Calculated properties

AlB2-type TiB2 (P6/mmm), dilute Al solute by r2SCAN (remark: it replaces Ti; with a chemical potential of -3.35 eV for the replaced atom) → dissolution energy from the elemental solute 0.09 eV
tetragonal Pt3Ni (#123), aluminum dissolved at low concentration by r2SCAN (remark: it replaces Ni; with a chemical potential of -0.31 eV for the replaced atom) → dissolution energy from the elemental solute -2.72 eV
hexagonal Ni4LuB (#191), calcium dissolved at low concentration by r2SCAN (remark: it replaces Lu; with a chemical potential of -1.89 eV for the replaced atom) → dissolution energy from the elemental solute -0.67 eV
hexagonal Nb3Se4 (#176), manganese dissolved at low concentration by r2SCAN (remark: it replaces Nb; with a chemical potential of -0.83 eV for the replaced atom) → dissolution energy from the elemental solute 0.04 eV
monoclinic RhY2Si2 (#12), magnesium dissolved at low concentration by r2SCAN (remark: it replaces Si; with a chemical potential of -1.41 eV for the replaced atom) → dissolution energy from the elemental solute 0.49 eV
hcp Ru, tin dissolved at low concentration by r2SCAN (remark: it replaces Ru) → dissolution energy from the elemental solute 0.82 eV, heat of solution ΔH_sol at the solubility limit 1.07 eV, ΔV 6.0 Å³ per solute atom, vacancy–solute binding energy at the most strongly binding neighbor site 0.59 eV
Cu3Ti-type SnCu3, ruthenium dissolved at low concentration by r2SCAN (remark: it replaces Cu; with a chemical potential of 0.0 eV for the replaced atom) → dissolution energy from the elemental solute 0.37 eV
cubic Ti4C3N (#221), copper dissolved at low concentration by r2SCAN (remark: it replaces N; with a chemical potential of -3.18 eV for the replaced atom) → dissolution energy from the elemental solute 2.60 eV
B1 TiC, molybdenum dissolved at low concentration by r2SCAN (remark: it replaces Ti; with a chemical potential of -1.96 eV for the replaced atom) → dissolution energy from the elemental solute -0.65 eV
monoclinic Ti7Ga2O6 (#12), dilute N_O center by r2SCAN (remark: with a chemical potential of -4.88 eV for the replaced atom) → dissolution energy from the elemental solute -2.74 eV
AlTi2N MAX phase, ruthenium dissolved at low concentration by r2SCAN (remark: it replaces Al; with a chemical potential of -0.78 eV for the replaced atom) → dissolution energy from the elemental solute -0.30 eV
θ-Al2Cu (#140), antimony dissolved at low concentration by r2SCAN (remark: it replaces Al; with a chemical potential of 0.0 eV for the replaced atom) → dissolution energy from the elemental solute 0.92 eV
cubic Ni4MnEr (#216), scandium dissolved at low concentration by r2SCAN (remark: it replaces Er; with a chemical potential of -1.14 eV for the replaced atom) → dissolution energy from the elemental solute -1.19 eV
hexagonal YSi2, hafnium dissolved at low concentration by r2SCAN (remark: it replaces Y; with a chemical potential of -1.93 eV for the replaced atom) → dissolution energy from the elemental solute -0.40 eV
Cr2GaC (P63/mmc), dilute O solute on C's site by r2SCAN (remark: with a chemical potential of -0.15 eV for the replaced atom) → dissolution energy from the elemental solute -2.44 eV
Rh4Si5 (P21/m), dilute P solute by r2SCAN (remark: it replaces Si; with a chemical potential of -0.1 eV for the replaced atom) → dissolution energy from the elemental solute -0.06 eV
RuO2 (P42/mnm), dilute Hf solute on Ru's site by r2SCAN (remark: with a chemical potential of -1.38 eV for the replaced atom) → dissolution energy from the elemental solute -8.17 eV
orthorhombic Fe2Sc3Si3 (#63), antimony dissolved at low concentration by r2SCAN (remark: it replaces Si; with a chemical potential of -1.07 eV for the replaced atom) → dissolution energy from the elemental solute -1.14 eV
graphite (C) (P63/mmc), dilute Ag solute by r2SCAN+rVV10 (remark: it replaces C) → dissolution energy from the elemental solute 8.84 eV, heat of solution ΔH_sol at the solubility limit 8.84 eV, ΔV 5.0 Å³ per solute atom, vacancy–solute binding energy at the most strongly binding neighbor site 8.80 eV
Hf3AlN (Cmcm), dilute Sr solute by r2SCAN (remark: it replaces Hf; with a chemical potential of -0.44 eV for the replaced atom) → dissolution energy from the elemental solute 2.87 eV
orthorhombic NiGe (Pnma), dilute Bi solute by r2SCAN (remark: it replaces Ge; with a chemical potential of -0.23 eV for the replaced atom) → dissolution energy from the elemental solute 1.38 eV
hexagonal Pb3Zr5S (#193), manganese dissolved at low concentration by r2SCAN (remark: it replaces S; with a chemical potential of -3.92 eV for the replaced atom) → dissolution energy from the elemental solute 0.16 eV
CaF2-type CoSi2, manganese dissolved at low concentration by r2SCAN (remark: it replaces Co; with a chemical potential of -1.2 eV for the replaced atom) → dissolution energy from the elemental solute 0.17 eV
tetragonal CuZrSiP (#129), dilute B_P center by r2SCAN (remark: with a chemical potential of -0.81 eV for the replaced atom) → dissolution energy from the elemental solute 1.23 eV